Calculated properties

* amorphous In-Ga mixed oxide with a molar In-to-Ga ratio of 3:1, O atom (of those within 4 Å) whose 1s level changes most at an O vacancy (charge 0): r2SCAN ΔSCF (remark: not checked against measurements; a learned potential made the glass; some sites may ionize in a larger cell; some sites aren't minima in HSE06; some sites include a lasting rearrangement of the glass) core-level O 1s binding-energy shift (relative to its element's mean in the defect-free film, mean over the 3 sites where it's bonded to 3 In and 1 Ga) 0.45 eV, core-level O 1s binding-energy shift (relative to its element's mean in the defect-free film, mean over the 5 sites where it's bonded to 4 In) 0.05 eV, core-level O 1s binding-energy shift (relative to its element's mean in the defect-free film, mean over the 3 sites where it's bonded to 1 In and 2 Ga) 0.15 eV
* SiH₂Cl₂* → SiHCl₂* + H* step on a NiSi(111) slab with Ni/Si termination and 1.9 Me-amd per nm² already adsorbed, 1.54 nm² cell, Me-amd: N,N'-dimethylacetamidinate: RPBE//rev-vdW-DF2 (remark: the barrier may be too high, as the path starts above the reactants' lowest state; the layer rearranges into a higher form than its reference, and a lower one may exist; the search may have missed a lower arrangement of the layer; the saddle is mainly another motion than the bond's breaking) energy of the transition state relative to the gas-phase reactant 0.20 eV
* otherwise H-capped (112̄0) surface of the 4H polytype of SiC, reaction GeH4(g) → GeH3* + H* (dissociative adsorption; GeH3 goes to the C atom and H to the Si atom) at two bonded surface atoms (bare Si and bare C), periodic cell with a 1.07 nm² cross section: r2SCAN+rVV10 (remark: this method missed its lab check on barriers) activation barrier (from the adsorbed state) 0.27 eV, transition-state energy (relative to the separated reactants) -0.15 eV, reverse barrier 2.39 eV, overall barrier (largest rise from any state to a later one) 0.27 eV
* beta-Ga2O3 (C2/m), Be on Ga's site next to Be on Ga's site, charge -1, spin 1/2, on the Ga site with 4 O at a mean 1.84 Å and the Ga site with 4 O at a mean 1.84 Å, about Cs symmetry, nucleus: O with 3 Ga at 1.84 to 1.94 Å, 2.64 Å from the atom with the most spin: HSE06 hybrid DFT net p spin on the atom (in its PAW sphere) 0.051 electrons
* AlF₃···SiHCl reactant complex on the gas-phase insertion pathway to Al(SiHClF)F₂, 2S+1 = 1: ωB97X-D3(BJ) Al-F distance (bond that the reaction breaks) 1.79 Å, Al-F Mayer bond order (bond that the reaction breaks) 0.63, Al-Si distance (bond that the reaction forms) 2.98 Å, Al-Si Mayer bond order (bond that the reaction forms) 0.04, Si-F distance (bond that the reaction forms) 1.87 Å, Si-F Mayer bond order (bond that the reaction forms) 0.53
* Al(CH3)2 adsorbed on Al-terminated θ-CuAl2(001) precovered with 3.8 (Cp) per nm², 1.83 nm² cell: rev-vdW-DF2 (remark: the surface itself rearranges; an adsorbed state may be short-lived; the search may have missed a lower arrangement of the layer) shortest bond from adsorbate Al to surface Al 2.70 Å, Al-C bond length within the adsorbate 1.99 Å, longest C-H bond length within the adsorbate 1.11 Å
* α-cristobalite SiO2(101) with 4.9 single silanols per nm², band of the O-H stretch of OH bonded to Hf and Si (one mode per cell) at the reacting site before the step Hf-O-H* + SiMe3(NMe2) → Hf-O-SiMe3* + HNMe2 (earlier: HfCl4 binds at O-H and loses Cl as HCl, then H2O replaces the grafted group's Cl with OH, releasing HCl (three times)), 1.6 nm² cell: r2SCAN+rVV10 (remark: such values missed their lab check in r2SCAN+rVV10) harmonic wavenumber 3693 cm-1, anharmonic wavenumber (Morse estimate) 3501 cm-1, harmonic wavenumber with D in place of H 2688 cm-1
* C2H5 adsorbed on Ru(0001) precovered with 1.3 hfac per nm², 1.59 nm² cell, hfac: hexafluoroacetylacetonate: rev-vdW-DF2 (remark: this method missed its lab check on clean surfaces) formation energy (against CH4(g) and H2(g)) 0.59 eV
* shorted MIM capacitor with a wurtzite AlN(0001) dielectric and Pt(111) electrodes, 8 cation planes thick, fcc Pt strained to fit the film, single domain, with 1/3 O added for each outermost cation at its top interface, polarized toward the top interface: r2SCAN+rVV10 (remark: not checked against measurements) mean out-of-plane polar cation-anion offset in the bulk 0.59 Å
* the gas-phase protolysis Ru(Me-amd)2(CO)2 + HN(CH3)2 → Ru(N(CH3)2)(Me-amd)(CO)2 + HMe-amd, HMe-amd: N,N'-dimethylacetamidine, Me-amd: N,N'-dimethylacetamidinate: ωB97X-D3(BJ) activation entropy at 298 K and 1 bar (from separated reactants, singlet path) -214.2 J/(mol K), zero-point contribution to the activation enthalpy (from separated reactants, singlet path) -1.4 kJ/mol
* the reaction Al(CH3)2Cl* → Al(CH3)Cl* + CH3* on Al/Ni-terminated NiAl(110) precovered with 3.7 (Cp) per nm², 1.64 nm² cell: harmonic transition-state theory on rev-vdW-DF2 (remark: this method missed its lab check on clean surfaces' barriers; may be too fast, as any rise to the separated fragments isn't counted) log10 of the forward rate constant in s⁻¹ (200 °C) 0.2, log10 of the forward rate constant in s⁻¹ (300 °C) 2.0, log10 of the forward rate constant in s⁻¹ (400 °C) 3.3, log10 of the reaction probability per collision from the gas (300 °C, if the layer doesn't block it) -9.7
* HfB₂ (P6/mmm, no. 191), oxygen in an interstitial position, lowest-energy site, O coordinated by 1 B: r2SCAN meta-GGA Bader charge of O -1.52 e, Bader volume of O 7.8 Å³
* AlN, calcium replacing aluminum adjacent to zirconium replacing aluminum, charge -1, spin 1/2, about Cs symmetry, nucleus: Al with 4 N at 1.87 to 1.92 Å, 3.0 Å from the atom with the most spin: HSE06 hybrid DFT (remark: the isotropic part lacks core polarization) isotropic ²⁷Al hyperfine coupling a 33.2 MHz, axial ²⁷Al hyperfine coupling b (A∥ = a + 2b) 0.60 MHz
* (2×1) reconstruction of clean Si(001), band of the scissor of PH2 bonded to Si (one mode per cell) at the reacting site after the step PH3(g) → PH2* + H* (at the two atoms of one dimer (bare Si and bare Ge)), lateral cell size 2.4 nm²: r2SCAN+rVV10 (remark: not checked against measurements; the product may have lower forms) infrared intensity (per cell, field normal to the surface) 2.1 km/mol
* β-Si3N4(0001) with 6.0 Si-H and 6.0 NH per nm², etch step (*N)2(*NH)SiH + H2O(g) → (*N)(*NH)SiH(OH) + *NH (H2O breaking the Si-N back bond (to *N)), 1.50 nm² cell: rev-vdW-DF2//r2SCAN+rVV10 (remark: not checked against measurements) adsorption energy before reaction (negative if bound) -0.37 eV, reaction energy (from the separated reactants to the product) 0.69 eV, reaction energy (from the separated reactants to the product, at the best site found) -0.10 eV
* m-ZrO₂, niobium replacing zirconium adjacent to interstitial oxygen, charge 0, spin 1/2, about C1 symmetry, nucleus: Zr with 8 O at 2.05 to 2.38 Å, 2.19 Å from the atom with the most spin: HSE06 hybrid DFT (remark: this charge is never the stable one; the isotropic part is numerically unsure by about 3 MHz; the isotropic part lacks core polarization) isotropic ⁹¹Zr hyperfine coupling a 12.3 MHz
* BN (F4̄3m, no. 216), magnesium replacing boron adjacent to hydrogen in an interstitial position, ground-state structure at each charge state q: HSE06 hybrid DFT (remark: not checked against measurements) lowest principal value of the elastic dipole (positive if it expands the crystal) (charge -2, Fermi level at the valence band top) 35.3 eV, middle principal value of the elastic dipole (positive if it expands the crystal) (charge -2, Fermi level at the valence band top) 36.1 eV, highest principal value of the elastic dipole (positive if it expands the crystal) (charge -2, Fermi level at the valence band top) 40.8 eV
* ZrC (Fm3̄m, no. 225), (210) surface, stepped cleavage, slab 15.8 Å thick, in-plane lattice vectors of 4.71 and 10.54 Å, top zirconium atom: r2SCAN meta-GGA Bader charge 1.87 e, shortest Zr-C distance 2.156 Å
* the aqueous oxidation of the In-P bond of InCl2(H2O)-PH2 (a cluster model of InP) by H2O2, 3 further explicit waters, etchant at 1 mol/L, multistep oxidation: r2SCAN-D4/SMD//B3LYP-D4 (remark: this method missed its lab check; includes the metal's uptake of water; the metal may hold too few waters) Gibbs energy of the second transition state relative to the separated reactants (In-O forms and H transfer, 25 °C) 51.2 kJ/mol
* dissociation of adsorbed SiH₂Br₂ into adsorbed SiHBr₂ and H on Mo/Si-terminated tetragonal MoSi₂(110): rev-vdW-DF2 (remark: this method missed its lab check; it probably has a faster way to split; no saddle was found on the path) energy of the proposed path's top above the adsorbed reactant 0.01 eV, energy of the proposed path's top relative to the gas-phase reactant -2.15 eV
* the aqueous cleavage of the Si-Si bond of SiH(OSiH3)(SiH3)-SiH3 (a cluster model of silicon's native oxide) by HF2⁻, 3 further explicit waters, etchant at 1 mol/L, associative path: ωB97M-V/SMD//B3LYP-D4 (remark: this method missed its lab check) Gibbs energy barrier at 25 °C (largest rise from the reactants or any minimum reached first) 68.0 kJ/mol, log10 of the Eyring rate per bond in s⁻¹ (25 °C, 1 mol/L of etchant) 0.9, log10 of the second-order Eyring rate constant per bond in L mol⁻¹ s⁻¹ (25 °C, dilute limit) 0.9
* the reaction SiH4* → SiH3* + H* on Si-terminated MnP-type RhSi(011) (axes b < a < c) precovered with 4.4 PF3 per nm², 1.58 nm² cell: RPBE//rev-vdW-DF2 (remark: no saddle was found on the path) energy of the proposed path's top above the separately adsorbed products 0.24 eV
* fluorinated wurtzite ZnO(101̄0) with 11.9 F per nm², O atom (in C5HF6O2; bonded to C, and to 2 Zn of the surface) of reacted hexafluoroacetylacetone (enol) (split into C5HF6O2 (on Zn) and H (on O)), adsorbate coverage of 0.75 per nm²: HSE06 ΔSCF on r2SCAN+rVV10 geometries (remark: its lab check passed, but had no case like this; the surface is metastable, as it has a lower form; other products may be lower) core-level O 1s binding energy (from the vacuum level of the adsorbate-free surface, calibrated to one measured line) 538.69 eV, core-level O 1s binding-energy shift (relative to the substrate's own line) 1.44 eV
* surface reaction MoBr₄* → MoBr₃* + Br* on silicon-terminated Mo₃Si(110) precovered with 7.4 CH₃/nm², simulation cell of 1.35 nm² in the surface plane: RPBE//rev-vdW-DF2 (remark: the layer has a lower arrangement that the search missed; the barrier may be far too high, as the top wasn't joined to the reactant; no saddle, as the path falls straight to the products; the reactant is unbound in this method, so this means little) energy of the proposed path's top above the adsorbed reactant 3.30 eV